NbMoRhIr in Pmmm by r2SCAN => CIELAB lightness 82, a* (CIELAB colour) -2, CIE 1976 b* coordinate -1, metric chroma C*ab 2
Y3Mg3PdZn2 in P-62m by r2SCAN => CIELAB lightness 85, a* (CIELAB colour) -3, CIE 1976 b* coordinate 19, metric chroma C*ab 19
Ag5Al4 in P-1 by r2SCAN => CIELAB lightness 87, a* (CIELAB colour) 1, CIE 1976 b* coordinate -1, metric chroma C*ab 2
Ni2Au3Zn4 in C2/m by r2SCAN => CIELAB lightness 80, a* (CIELAB colour) 4, CIE 1976 b* coordinate 1, metric chroma C*ab 4